We ran DD-PBE0 on HSE06 geometries on Mg on Hf's site next to Nb on Hf's site in monoclinic HfO2 in P21/c (charge -2, spin 1/2, about C1 symmetry, nucleus: Hf with 7 O at 2.06 to 2.27 Å, 3.28 Å from the atom with the most spin) and found that its Voronoi atomic spin population ρ is 0.000 electrons. We ran PBEsol on HSE06 geometries on an Os atom occupying a Si lattice site (Os(Si)) in 4H-SiC (4H polytype, charge +2, spin 1, on the quasi-cubic site of Si, about C3v symmetry, nucleus: Si with 4 C at 1.86 to 1.94 Å, 3.11 Å from the atom with the most spin, mean of 3 alike) and found that its Voronoi atomic spin population ρ is 0.028 electrons.